As1 In1 (space group F4̄3m), Na interstitial at a (110) APB, translated along the interface relative to the ideal geometry, total charge +1; PBEsol on r²SCAN geometries (remark: not checked against measurements); segregation energy at the lowest-energy site in the fault (negative = bound): 0.053 eV; E_seg at the most stable site near the fault, negative for binding: -0.019 eV
Al (space group Fm3̄m), W substituting for Al at an intrinsic stacking fault (ISF) on (111); r²SCAN (VASP) (remark: not checked against measurements; a relaxation didn't converge; the reference site may not be converged); segregation energy at the site closest to the fault plane (negative = bound): -0.029 eV; E_seg at the most stable site near the fault, negative for binding: -0.060 eV
Al1 Rh1 (space group Pm3̄m), Ru substituting for Al at the (110) antiphase boundary, 1/2[11̄1] translation, with the structure then moved off ideal parallel to the fault plane; r2SCAN (remark: not checked against measurements); segregation energy at the site closest to the fault plane (negative = bound): -0.524 eV
Rh (space group Fm3̄m), substitutional Al on the Rh site at the maximum of the generalized stacking fault energy (GSFE) curve for 1/6[112̄] slip on the (111) plane; PBEsol on r²SCAN geometries (remark: not checked against measurements); segregation energy at the site closest to the fault plane (negative = bound): -0.083 eV; E_seg at the most stable site near the fault, negative for binding: -0.062 eV
Si2 Ta1 (space group P6₂22), W substituting for Ta at the (0001) stacking fault, R = 1/6[21̄1̄0]; RPBE on r²SCAN geometries (remark: not checked against measurements); segregation energy at the site closest to the fault plane (negative = bound): 0.011 eV; E_seg at the most stable site near the fault, negative for binding: -0.071 eV
Ir (space group Fm-3m), Li on Ir's site at the coherent twin boundary on (111); PBEsol on r²SCAN geometries (remark: not checked against measurements); segregation energy at the site closest to the fault plane (negative = bound): -0.233 eV
Ti (space group P63/mmc), Bi on Ti's site at the I2 stacking fault on (0001); RPBE on r²SCAN geometries (remark: not checked against measurements); segregation energy at the site closest to the fault plane (negative = bound): -0.496 eV
Al1 N1 (space group P6₃mc), Li_i at the (112̄0) prismatic stacking fault (PSF), 1/2[11̄01] shift, net charge +1 in units of the elementary charge; r2SCAN (remark: not checked against measurements); segregation energy at the lowest-energy site in the fault (negative = bound): -1.143 eV
Pt substituting for one Si atom at a depth of 0.6 Å in Co/Si-terminated CoSi(100); rev-vdW-DF2 (remark: this method missed its lab check on pure metals); impurity segregation energy, E(this site) − E(same site type 4.4 Å deep): -0.60 eV
B1 N1 (space group F4̄3m), Sb substituting for B at an intrinsic stacking fault (ISF) on (111), q = 0; r2SCAN (remark: not checked against measurements); segregation energy at the site closest to the fault plane (negative = bound): -0.668 eV; change in fault energy per 1% of sites, estimated for a dilute random solid solution: -12.6 mJ/m²
In1 Sb1 (space group F4̄3m), Si substituting for Sb at an intrinsic stacking fault (ISF) on (111), q = -1; HSE06 on r²SCAN geometries (VASP) (remark: not checked against measurements; uncertain by about 0.005 eV from the potential step across the fault); dopant segregation energy at the site closest to the fault plane, taken from the side of the polar fault with the lower dopant energy, negative values meaning segregation is favored: 0.036 eV; minimum segregation energy over sites near the planar fault, for the side of the polar fault on which the defect has the lower energy, negative if bound to the fault: 0.010 eV
Zr (space group P6₃/mmc), substitutional P solute on the Zr site at the (0001) deformation fault (I2); PBEsol on r²SCAN geometries (remark: not checked against measurements); segregation energy at the site closest to the fault plane (negative = bound): -0.442 eV
Cd1 Te1 (space group F4̄3m), I substituting for Te at the (111) coherent twin boundary, twinned by rotation, not reflection, net charge +1; HSE06 on r²SCAN geometries (remark: not checked against measurements); dopant segregation energy at the site closest to the fault plane, taken from the side of the polar fault with the lower dopant energy, negative values meaning segregation is favored: -0.005 eV
Al1 Ru1 (space group Pm3̄m), Ti substituting for Ru at the (112) antiphase boundary, 1/2[111̄] translation, with the structure then moved off ideal parallel to the fault plane; r2SCAN (remark: not checked against measurements); segregation energy at the site closest to the fault plane (negative = bound): -1.102 eV
Ru (space group P6₃/mmc), P replacing Ru at the I_1 fault, (0001) plane,; r2SCAN (remark: not checked against measurements); segregation energy at the site closest to the fault plane (negative = bound): -0.263 eV
Ag (space group Fm3̄m), substitutional Os on the Ag site at the maximum of the generalized stacking fault energy (GSFE) curve for 1/6[112̄] slip on the (111) plane; r2SCAN (remark: not checked against measurements); segregation energy at the site closest to the fault plane (negative = bound): 0.092 eV; E_seg at the most stable site near the fault, negative for binding: 0.001 eV; change in fault energy per 1% of sites, estimated for a dilute random solid solution: 4.3 mJ/m²
C1 Si1 (space group F4̄3m), bismuth at a substitutional silicon site at the extrinsic stacking fault on the (111) plane, q = +1; PBEsol on r²SCAN geometries (remark: not checked against measurements); dopant segregation energy at the site closest to the fault plane, taken from the side of the polar fault with the lower dopant energy, negative values meaning segregation is favored: 0.210 eV; minimum segregation energy over sites near the planar fault, for the side of the polar fault on which the defect has the lower energy, negative if bound to the fault: 0.063 eV
B_Mo defect 1.7 Å beneath the Si-terminated hexagonal MoSi₂(101̄1) surface, B moves off-site on relaxation; RPBE on rescaled rev-vdW-DF2 geometries (remark: the same calculation in rev-vdW-DF2 missed its lab check on pure metals; reference state: metastable, as the impurity lies lower away from the site); impurity segregation energy, E(this site) − E(same site type 4.6 Å deep): -1.93 eV
Ta (space group Im3̄m), substitutional Ca on the Ta site at the maximum of the generalized stacking fault energy (GSFE) curve for 1/2[11̄1] slip on the (110) plane; RPBE on r²SCAN geometries (remark: not checked against measurements); segregation energy at the site closest to the fault plane (negative = bound): -0.539 eV
N1 Zr1 (space group Fm3̄m), Pt replacing Zr at the metal-centered coherent twin boundary (cations on the twin plane), (111),; PBEsol on r²SCAN geometries (remark: not checked against measurements; the reference site may not be converged; a lower structure may be missing); segregation energy at the site closest to the fault plane (negative = bound): -0.203 eV
Si (space group Fd3̄m), Sn substituting for Si at an intrinsic stacking fault (ISF) on (111), q = 0; HSE06 on r²SCAN geometries (VASP) (remark: not checked against measurements); segregation energy at the site closest to the fault plane (negative = bound): -0.065 eV
O in place of one Al atom 2.9 Å below the Al-terminated NiAl(100) surface, O relaxes off the site; r²SCAN+rVV10 on rescaled rev-vdW-DF2 geometries (remark: the same calculation in rev-vdW-DF2 missed its lab check on pure metals; run without spin, though it may be magnetic; metastable, as a structure with a displaced host atom lies lower); impurity segregation energy, E(this site) − E(same site type 5.7 Å deep): -1.26 eV
As1 Ga1 (space group F4̄3m), He interstitial at the (111) coherent twin boundary, twinned by rotation, not reflection, net charge 0; HSE06 on r²SCAN geometries (VASP) (remark: not checked against measurements); segregation energy at the lowest-energy site in the fault (negative = bound): -0.206 eV
Au (space group Fm3̄m), substitutional Ni on the Au site at the maximum of the generalized stacking fault energy (GSFE) curve for 1/6[112̄] slip on the (111) plane; PBEsol on r²SCAN geometries (remark: not checked against measurements); segregation energy at the site closest to the fault plane (negative = bound): 0.094 eV; E_seg at the most stable site near the fault, negative for binding: 0.006 eV
Si-terminated NbSi₂(101̄2) with one Nb atom 3.3 Å below the surface replaced by As; BEEF-vdW on rescaled rev-vdW-DF2 geometries (remark: the same calculation in rev-vdW-DF2 missed its lab check on pure metals; metastable, as a structure with a displaced host atom lies lower; reference state: metastable, as a structure with a displaced host atom lies lower); impurity segregation energy, E(this site) − E(same site type 4.1 Å deep): -0.29 eV
Cd1 S1 (space group P6₃mc), (0001) intrinsic stacking fault of type I2 with an Na interstitial, q = +1; PBEsol on r²SCAN geometries (remark: not checked against measurements); minimum segregation energy over sites in the planar fault, for the side of the polar fault on which the defect has the lower energy, negative if bound to the fault: 0.359 eV; minimum segregation energy over sites near the planar fault, for the side of the polar fault on which the defect has the lower energy, negative if bound to the fault: 0.007 eV
Al substituting for one Ti atom at a depth of 1.1 Å in Si/Ti-terminated Ti₅Si₃(0001); r²SCAN+rVV10 on rescaled rev-vdW-DF2 geometries (remark: the same calculation in rev-vdW-DF2 missed its lab check on pure metals; the slab may have a lower magnetic state; reference state: not fully relaxed); impurity segregation energy, E(this site) − E(same site type 3.8 Å deep): 0.05 eV
Al1 As1 (space group F4̄3m), Fe substituting for Al at an intrinsic stacking fault (ISF) on (111), q = 0; r2SCAN (remark: not checked against measurements); segregation energy at the site closest to the fault plane (negative = bound): -0.003 eV; E_seg at the most stable site near the fault, negative for binding: -0.013 eV; change in fault energy per 1% of sites, estimated for a dilute random solid solution: -0.1 mJ/m²
GaN (space group P63mc), Mg on Ga's site at the I2 stacking fault on (0001), charge -1; HSE06 on r²SCAN geometries (remark: not checked against measurements); dopant segregation energy at the site closest to the fault plane, taken from the side of the polar fault with the lower dopant energy, negative values meaning segregation is favored: 0.138 eV; minimum segregation energy over sites near the planar fault, for the side of the polar fault on which the defect has the lower energy, negative if bound to the fault: 0.049 eV
Hf (space group P6₃/mmc), substitutional Mg solute on the Hf site at the (0001) deformation fault (I2); RPBE on r²SCAN geometries (remark: not checked against measurements); segregation energy at the site closest to the fault plane (negative = bound): -0.152 eV
Si-terminated IrSi(011) with one Ir atom 0.6 Å below the surface replaced by P, b < a < c setting, P relaxes off-site; rev-vdW-DF2 (remark: this method missed its lab check on pure metals; reference state: a whole plane shifted sideways, so it may depend on the slab's size); impurity segregation energy, E(this site) − E(same site type 3.5 Å deep): -0.98 eV
O_Si in δ-Ni₂Si(100) (Ni termination, depth 3.1 Å), b < a < c setting, O relaxes off-site; BEEF-vdW on rescaled rev-vdW-DF2 geometries (remark: the same calculation in rev-vdW-DF2 missed its lab check on pure metals); impurity segregation energy, E(this site) − E(same site type 3.5 Å deep): -0.14 eV